DFT results

Formula  System  Functional  Remark  ΔE_mix vs. isostructural 2D WS₂ and 2D MoS₂ [meV atom⁻¹]
Mo3WS8  sheet  PET-OMat-S (machine-learned potential)  doubtful: the cell and its end members may not have kept one structure  -0.525
MoWS₄  ultrathin sheet  PBE  doubtful: the cell and its end members may not have kept one structure  -2.402
MoW₃S₈  ultrathin sheet  optB86b-vdW  doubtful: it includes the strain energy of another functional's geometry  -1.641